First-principles data

compound	case	theory	remark	result
water-induced Ge–H scission in GeH3-H under aqueous conditions	model with 3 extra explicit waters, reacting directly in pure water without forming an adduct	ωB97M-V/SMD//B3LYP-D4	this method missed its lab check	electronic energy of the reactant complex relative to the separated reactants -12.9 kJ/mol; electronic energy of the transition state relative to the separated reactants (Ge-O forms, Ge-H breaks and 4 H transfers) 155.4 kJ/mol; electronic energy of the product complex relative to the separated reactants 5.9 kJ/mol
Ge–H bond scission by HF2⁻(aq) in the SiGe model cluster Ge(SiH3)2(OH)–H	3 additional explicit water molecules, 1 M etchant, direct pathway without adduct formation	ωB97M-V/SMD//B3LYP-D4	this method missed its lab check	electronic energy of the reactant complex relative to the separated reactants -35.3 kJ/mol; electronic energy of the transition state relative to the separated reactants (Ge-F forms, Ge-H breaks and H transfer) 57.3 kJ/mol; electronic energy of the product complex relative to the separated reactants -47.7 kJ/mol
the aqueous cleavage of the Ge-N bond of Ge(OH)3-NH2 (a cluster model of the oxidised surface of a nitride of Ge) by H3PO4	3 further explicit waters, etchant at 1 mol/L, associative path	ωB97M-V/SMD//B3LYP-D4	this method missed its lab check	electronic energy of the reactant complex relative to the separated reactants -77.4 kJ/mol; electronic energy of the first transition state relative to the separated reactants (Ge-O forms) -74.8 kJ/mol; electronic energy of the intermediate relative to the separated reactants (adduct) -115.7 kJ/mol; electronic energy of the second transition state relative to the separated reactants (Ge-N breaks) -63.8 kJ/mol; electronic energy of the product complex relative to the separated reactants -117.0 kJ/mol
aqueous-phase scission of the silicon–oxygen bond in Si(OSiH3)F2-OSiH3 (a molecular model for SiO2) by HF	1 further explicit water, etchant at 1 mol/L, associative path	ωB97M-V/SMD//B3LYP-D4	this method missed its lab check	electronic energy of the reactant complex relative to the separated reactants -25.8 kJ/mol; electronic energy of the first transition state relative to the separated reactants (Si-F forms and H transfer) -9.8 kJ/mol; electronic energy of the first intermediate relative to the separated reactants (adduct) -14.8 kJ/mol; electronic energy of the second transition state relative to the separated reactants (H transfer) -7.0 kJ/mol; electronic energy of the second intermediate relative to the separated reactants (adduct) -25.7 kJ/mol; electronic energy of the third transition state relative to the separated reactants (Si-O breaks) -19.3 kJ/mol
aqueous GeCl3-OGeH3 + F⁻ reaction (Ge–O cleavage, GeO2 cluster model)	1 M etchant, 3 more waters treated explicitly, associative channel	ωB97M-V/SMD//B3LYP-D4	this method missed its lab check	electronic energy of the reactant complex relative to the separated reactants -26.2 kJ/mol; electronic energy of the first transition state relative to the separated reactants (Ge-F forms) -26.3 kJ/mol; electronic energy of the first intermediate relative to the separated reactants (adduct) -82.6 kJ/mol; electronic energy of the second transition state relative to the separated reactants (Ge-O forms) -68.9 kJ/mol; electronic energy of the second intermediate relative to the separated reactants (adduct) -91.9 kJ/mol; electronic energy of the third transition state relative to the separated reactants (3 H transfers) -61.2 kJ/mol
aqueous HF/acetic acid etch step that breaks the Si-O bond of the SiO2 model cluster Si(OH)3-OSi(OH)3	3 additional explicit water molecules, 1 M preassociated etchant, associative pathway	ωB97M-V/SMD//B3LYP-D4	this method missed its lab check	electronic energy of the reactant complex relative to the separated reactants -61.5 kJ/mol; electronic energy of the first transition state relative to the separated reactants (Si-F forms) -33.3 kJ/mol; electronic energy of the first intermediate relative to the separated reactants (adduct) -58.7 kJ/mol; electronic energy of the second transition state relative to the separated reactants (H transfer) -47.1 kJ/mol; electronic energy of the second intermediate relative to the separated reactants (adduct) -53.0 kJ/mol; electronic energy of the third transition state relative to the separated reactants (Si-O breaks) -47.8 kJ/mol
wet-etch step in which aqueous F⁻ together with NH4⁺ breaks the Si-Ge bond of Si(GeH3)(OH)2-GeH3 (cluster model for SiGe)	3 additional explicit water molecules, 1 M preassociated etchant, associative pathway	ωB97M-V/SMD//B3LYP-D4	this method missed its lab check	electronic energy of the reactant complex relative to the separated reactants -55.0 kJ/mol; electronic energy of the first transition state relative to the separated reactants (Si-F forms) -33.3 kJ/mol; electronic energy of the first intermediate relative to the separated reactants (adduct) -50.2 kJ/mol; electronic energy of the second transition state relative to the separated reactants (Si-Ge breaks) -38.8 kJ/mol; electronic energy of the second intermediate relative to the separated reactants (with the bond broken and a new group on the center) -51.4 kJ/mol; electronic energy of the third transition state relative to the separated reactants (H transfer) -33.0 kJ/mol
the aqueous cleavage of the Ti-N bond of Ti(NH2)3-NHTi(NH2)3 (a cluster model of a nitrogen-rich nitride of Ti) by acid hydrolysis with H3O⁺	3 further explicit waters, etchant at 1 mol/L, hydrolysis	ωB97M-V/SMD//B3LYP-D4	this method missed its lab check; includes the metal's uptake of water; the metal may hold too few waters; forms with a further bridge, which can be much lower, were left out	electronic energy of the reactant complex relative to the separated reactants -555.6 kJ/mol; electronic energy of the transition state relative to the separated reactants (Ti-N breaks) -503.9 kJ/mol; electronic energy of the product complex relative to the separated reactants -548.2 kJ/mol
aqueous SiH(GeH3)2-GeH3 + F⁻ reaction (Si–Ge cleavage, SiGe cluster model)	1 M etchant, 3 more waters treated explicitly, associative channel	ωB97M-V/SMD//B3LYP-D4	this method missed its lab check	electronic energy of the reactant complex relative to the separated reactants -24.3 kJ/mol; electronic energy of the first transition state relative to the separated reactants (Si-F forms) 3.0 kJ/mol; electronic energy of the first intermediate relative to the separated reactants (adduct) -12.0 kJ/mol; electronic energy of the second intermediate relative to the separated reactants (with the bond broken and a new group on the center) 14.8 kJ/mol; electronic energy of the third transition state relative to the separated reactants (Si-O forms and H transfer) 43.5 kJ/mol; electronic energy of the product complex relative to the separated reactants -61.2 kJ/mol
aqueous Si-O scission with OH⁻ as the etching species (Si(OH)3-OSi(OH)3 cluster for SiO2)	1 further explicit water, etchant at 1 mol/L, associative path	ωB97M-V/SMD//B3LYP-D4	this method missed its lab check; with so few waters the separated reactants lie too high, so the etchant seems too reactive	electronic energy of the reactant complex relative to the separated reactants -117.7 kJ/mol; electronic energy of the first transition state relative to the separated reactants (Si-O forms) -70.7 kJ/mol; electronic energy of the intermediate relative to the separated reactants (adduct) -104.9 kJ/mol; electronic energy of the second transition state relative to the separated reactants (Si-O breaks) -74.4 kJ/mol; electronic energy of the product complex relative to the separated reactants -103.0 kJ/mol
aqueous HO2⁻ oxidation of the Ge–Si bond in SiGe below its native oxide (modeled by the cluster Ge(OSiH3)(SiH3)2-SiH3)	3 additional explicit water molecules, 1 M etchant, stepwise oxidation	ωB97M-V/SMD//B3LYP-D4	this method missed its lab check	electronic energy of the reactant complex relative to the separated reactants -34.9 kJ/mol; electronic energy of the first intermediate relative to the separated reactants (adduct) -58.5 kJ/mol; electronic energy of the second transition state relative to the separated reactants (Si-O forms and Ge-O breaks) -46.9 kJ/mol; electronic energy of the second intermediate relative to the separated reactants (with the bond whole) -71.3 kJ/mol; electronic energy of the third transition state relative to the separated reactants (Ge-O forms, Ge-Si breaks, O-O breaks and H transfer) -46.5 kJ/mol; electronic energy of the product complex relative to the separated reactants -505.9 kJ/mol
oxidation of the Ge-Si bond in the SiGe cluster model GeH2(OH)-SiH3 by aqueous peracetic acid	3 additional explicit water molecules, 1 M etchant, stepwise oxidation	ωB97M-V/SMD//B3LYP-D4	this method missed its lab check	electronic energy of the reactant complex relative to the separated reactants -34.8 kJ/mol; electronic energy of the first transition state relative to the separated reactants (Si-O forms) 17.0 kJ/mol; electronic energy of the intermediate relative to the separated reactants (with the bond whole) 1.5 kJ/mol; electronic energy of the second transition state relative to the separated reactants (Ge-O forms, Ge-Si breaks, O-O breaks and 2 H transfers) 23.8 kJ/mol; electronic energy of the product complex relative to the separated reactants -499.9 kJ/mol